Computed values

| formula | space group | functional | energy of formation [eV/atom] |
|---|---|---|---|
| Cu2O4ScY | No. 166 | optB86b-vdW | -2.5 |
| LaNiSn2 | No. 63 | DFT-r2SCAN | -0.7 |
| AlO3V | No. 161 | DFT-HSE06 | -2.9 |
| ordered In0.5Al0.5P | No. 216 | r²SCAN+rVV10 | -0.5 |
| GeTi3 | No. 139 | DFT-r2SCAN | -0.4 |
| Cu2NiO4Tc | No. 2 | r²SCAN+U | -1.2 |
| Sr2TaN3 | Cmc21 | DFT-r2SCAN | -1.4 |
| Eu3O9Sc4 | No. 146 | DFT-r2SCAN | -3.5 |